formula & symmetry & method & formation energy per atom [eV/atom] \\
\hline
calcium gallium silicide CaGa$_2$Si$_2$ & P-3m1, no. 164 & DFT-r2SCAN & -0.26 \\